[PBEsol on HSE06 geometries] rutile TiO2 (space group P42/mnm), Ru on Ti's site, charge -1, spin 1/2, about D2h symmetry, nucleus: Ti with 6 O at 1.94 to 2.01 Å, 3.57 Å from the atom with the most spin, mean of 4 alike (remark: hardly checked against measurements for such a metal): isotropic part of the ⁴⁷Ti hyperfine tensor = 0.86 MHz, ⁴⁷Ti anisotropic hyperfine coupling b (A∥ = a + 2b) = 0.29 MHz